Simulation summary

Crystal, Functional, Remark, "ΔE_ads at the bottom of the step, from the free atom (negative for exothermic adsorption) [eV]"
"one Cr adatom at the A step of Cu(111), the step with a square microfacet", RPBE, the same calculation in r2SCAN+rVV10 missed its lab check on metal adatoms, -2.424
a single Hf adatom at an A step (with a square microfacet) of Al(111), r2SCAN+rVV10, "this method missed its lab check on metal adatoms; the adatom is metastable, as it's lower once it enters or rearranges the surface", -5.472